First-principles data

| Formula | Functional | Remark | In contribution to the VBM [%] | Hf contribution to the VBM [%] | Zn contribution to the VBM [%] | O contribution to the VBM [%] |
|---|---|---|---|---|---|---|
| amorphous In-Hf-Zn oxide (In:Hf:Zn = 3:1:2) | HSE06 | a learned potential made the glass; not checked against measurements | 3 | 1 | 7 | 89 |